DFT results

When IrK2Nd2O7 (#167) is calculated with DFT (r2SCAN), the 3p orbital population per K atom (occupied states) is 6.0, the occupied K 3p band centre relative to the VBM is -12.13 eV, the 5d orbital population per Nd atom (occupied states) is 1.2, the occupied Nd 5d band centre relative to the VBM is -2.30 eV, the 5d orbital population per Ir atom (occupied states) is 6.0 and the occupied Ir 5d band centre relative to the VBM is -4.91 eV. We ran DFT (r2SCAN) on Ca3IrN3 (#63) and found that its 5d orbital population per Ir atom (occupied states) is 7.2, its occupied Ir 5d band center relative to the Fermi level is -4.37 eV, its 2p orbital population per N atom (occupied states) is 4.5 and its occupied N 2p band center relative to the Fermi level is -3.89 eV. When Zr3Pd3ZnIn2 (Amm2) is calculated with DFT (r2SCAN), the 5s orbital population per In atom (occupied states) is 1.1, the occupied In 5s band center relative to the Fermi level is -6.12 eV, the 5p orbital population per In atom (occupied states) is 2.5 and the occupied In 5p band center relative to the Fermi level is -2.68 eV. We ran DFT (r2SCAN) on LiSrScF6 (P-31c) and found that its 3d orbital population per Sc atom (occupied states) is 1.0, its occupied Sc 3d band centre relative to the VBM is -1.64 eV, its 2p orbital population per F atom (occupied states) is 5.7 and its occupied F 2p band centre relative to the VBM is -0.90 eV. When SnTiZr2 (#123) is calculated with DFT (r2SCAN), the 5p orbital population per Sn atom (occupied states) is 3.2 and the occupied Sn 5p band center relative to the Fermi level is -3.00 eV. We ran DFT (r2SCAN) on La3RuGa2 (Pnma) and found that its 5d orbital population per La atom (occupied states) is 2.1, its occupied La 5d band center relative to the Fermi level is -1.71 eV, its 4f orbital population per La atom (occupied states) is 0.2, its occupied La 4f band center relative to the Fermi level is -1.29 eV, its 4d orbital population per Ru atom (occupied states) is 7.3 and its occupied Ru 4d band center relative to the Fermi level is -2.04 eV. We ran DFT (r2SCAN) on BiClMoO4 (#12) and found that its 6s orbital population per Bi atom (occupied states) is 1.8, its occupied Bi 6s band centre relative to the VBM is -7.78 eV, its 6p orbital population per Bi atom (occupied states) is 1.2, its occupied Bi 6p band centre relative to the VBM is -3.62 eV, its 4d orbital population per Mo atom (occupied states) is 3.4 and its occupied Mo 4d band centre relative to the VBM is -3.96 eV. When La2O2Sb (#139) is calculated with DFT (r2SCAN), the 5p orbital population per Sb atom (occupied states) is 3.7, the occupied Sb 5p band center relative to the Fermi level is -1.43 eV, the 2p orbital population per O atom (occupied states) is 4.7 and the occupied O 2p band center relative to the Fermi level is -3.92 eV. We ran DFT (r2SCAN) on B2Co5Ti3 (#127) and found that its 3d orbital population per Ti atom (occupied states) is 2.9, its occupied Ti 3d band center relative to the Fermi level is -2.50 eV, its 3d orbital population per Co atom (occupied states) is 7.8, its occupied Co 3d band center relative to the Fermi level is -2.62 eV, its 2p orbital population per B atom (occupied states) is 2.8 and its occupied B 2p band center relative to the Fermi level is -4.55 eV. When LiTlMoO4 (Cm) is calculated with DFT (r2SCAN), the 6s orbital population per Tl atom (occupied states) is 1.9, the occupied Tl 6s band centre relative to the VBM is -2.33 eV, the 6p orbital population per Tl atom (occupied states) is 0.5, the occupied Tl 6p band centre relative to the VBM is -2.36 eV, the 4d orbital population per Mo atom (occupied states) is 3.4 and the occupied Mo 4d band centre relative to the VBM is -3.77 eV. When Cs3LuAs2 (Ibam) is calculated with r²SCAN+rVV10, the 5p orbital population per Cs atom (occupied states) is 5.9, the occupied Cs 5p band centre relative to the VBM is -9.81 eV, the 5d orbital population per Lu atom (occupied states) is 2.0, the 4f orbital population per Lu atom (occupied states) is 14, the occupied Lu 4f band centre relative to the VBM is -4.45 eV and the 4s orbital population per As atom (occupied states) is 1.7. When AlCuGd (#189) is calculated with DFT (r2SCAN), the 3p orbital population per Al atom (occupied states) is 2.4 and the occupied Al 3p band center relative to the Fermi level is -2.50 eV. We ran r²SCAN+rVV10 on ClCs3I2 (#164) and found that its 5p orbital population per Cs atom (occupied states) is 6.0, its occupied Cs 5p band centre relative to the VBM is -6.82 eV, its 5p orbital population per I atom (occupied states) is 5.8, its occupied I 5p band centre relative to the VBM is -0.31 eV, its 3p orbital population per Cl atom (occupied states) is 5.8 and its occupied Cl 3p band centre relative to the VBM is -1.21 eV. We ran DFT (r2SCAN) on LaGaAl (Pnma) and found that its 4p orbital population per Ga atom (occupied states) is 2.2, its occupied Ga 4p band center relative to the Fermi level is -2.41 eV, its 3p orbital population per Al atom (occupied states) is 1.9 and its occupied Al 3p band center relative to the Fermi level is -2.85 eV. We ran DFT (r2SCAN) on C2CaO6Pb (#148) and found that its 2p orbital population per O atom (occupied states) is 4.8 and its occupied O 2p band centre relative to the VBM is -3.32 eV. When NiRh3 (#139) is calculated with DFT (r2SCAN), the 3d orbital population per Ni atom (occupied states) is 8.7, the occupied Ni 3d band center relative to the Fermi level is -2.16 eV, the 4d orbital population per Rh atom (occupied states) is 8.2 and the occupied Rh 4d band center relative to the Fermi level is -3.09 eV. We ran DFT (r2SCAN) on Mg3CoAl3Ge2 (P-62m) and found that its 3d orbital population per Co atom (occupied states) is 8.2, its occupied Co 3d band center relative to the Fermi level is -1.47 eV, its 3p orbital population per Al atom (occupied states) is 2.4, its occupied Al 3p band center relative to the Fermi level is -3.76 eV, its 4s orbital population per Ge atom (occupied states) is 1.5 and its occupied Ge 4s band center relative to the Fermi level is -8.56 eV. When Sr5Mg2Sb5F (Cmcm) is calculated with r²SCAN+rVV10, the 5s orbital population per Sb atom (occupied states) is 1.8, the occupied Sb 5s band center relative to the Fermi level is -8.77 eV, the 5p orbital population per Sb atom (occupied states) is 4.7, the occupied Sb 5p band center relative to the Fermi level is -1.88 eV, the 2p orbital population per F atom (occupied states) is 5.8 and the occupied F 2p band center relative to the Fermi level is -6.28 eV. We ran DFT (r2SCAN) on Li5Zr3S8 (R-3m) and found that its 4d orbital population per Zr atom (occupied states) is 2.7, its 3p orbital population per S atom (occupied states) is 4.9 and its occupied S 3p band center relative to the Fermi level is -3.88 eV. We ran DFT (r2SCAN) on C6Cs2FeN6Ni (#225) and found that its 5p orbital population per Cs atom (occupied states) is 6.0, its occupied Cs 5p band centre relative to the VBM is -7.70 eV, its 3d orbital population per Ni atom (occupied states) is 8.2, its occupied Ni 3d band centre relative to the VBM is -1.87 eV, its 3d orbital population per Fe atom (occupied states) is 6.8 and its occupied Fe 3d band centre relative to the VBM is -1.45 eV. When Ga2Sn5Y4 (#10) is calculated with DFT (r2SCAN), the 4d orbital population per Y atom (occupied states) is 2.1, the occupied Y 4d band center relative to the Fermi level is -2.23 eV, the 4s orbital population per Ga atom (occupied states) is 1.0, the occupied Ga 4s band center relative to the Fermi level is -7.28 eV, the 4p orbital population per Ga atom (occupied states) is 2.4 and the occupied Ga 4p band center relative to the Fermi level is -3.20 eV. When AlCuO8P2Rb (#14) is calculated with r²SCAN+U, the 3p orbital population per P atom (occupied states) is 1.1, the occupied P 3p band centre relative to the VBM is -5.31 eV, the 2p orbital population per O atom (occupied states) is 5.1 and the occupied O 2p band centre relative to the VBM is -2.97 eV. We ran r²SCAN+rVV10 on C24H26N2O14Zn2 (#2) and found that its 2p orbital population per N atom (occupied states) is 3.5, its occupied N 2p band centre relative to the VBM is -5.46 eV, its 1s orbital population per H atom (occupied states) is 0.6, its occupied H 1s band centre relative to the VBM is -6.68 eV, its 3d orbital population per Zn atom (occupied states) is 9.9 and its occupied Zn 3d band centre relative to the VBM is -5.46 eV. We ran DFT (r2SCAN) on AgAuCuPt (#99) and found that its 5d orbital population per Pt atom (occupied states) is 9.2, its occupied Pt 5d band center relative to the Fermi level is -2.70 eV, its 3d orbital population per Cu atom (occupied states) is 9.8, its occupied Cu 3d band center relative to the Fermi level is -2.38 eV, its 4d orbital population per Ag atom (occupied states) is 9.8 and its occupied Ag 4d band center relative to the Fermi level is -4.45 eV.